Calculated properties

Fe2CoPd in P2/m
functional: PET-OMat-S (machine-learned potential)
lowest zone-center optical phonon frequency (negative if imaginary): 88.32 cm^-1

In2SeS in P-3m1, -3% biaxial strain in the (0001) plane
functional: PBE+D3(BJ)
lowest zone-center optical phonon frequency (negative if imaginary): 19.96 cm^-1

hexagonal gallium nitride, +1.2% uniaxial strain along [1-100]
functional: Stillinger-Weber (force field)
lowest zone-center optical phonon frequency (negative if imaginary): 171.0 cm^-1

alpha-lithium aluminate in R-3m
functional: vdW-DF-C09
lowest zone-center optical phonon frequency (negative if imaginary): 279.9 cm^-1

CdHgSSe in P3m1
functional: DFT (PBE)
lowest zone-center optical phonon frequency (negative if imaginary): 29.17 cm^-1

LiAlPb2O6 in P4/mmm
functional: SevenNet-0 (machine-learned potential)
lowest zone-center optical phonon frequency (negative if imaginary): -362.1 cm^-1

MgAl in R-3m
functional: PET-MAD-S 1.6 (machine-learned potential)
lowest zone-center optical phonon frequency (negative if imaginary): 158.3 cm^-1

HfGe2SiO8 in C2/m
functional: DFT (LDA)
lowest zone-center optical phonon frequency (negative if imaginary): -41.99 cm^-1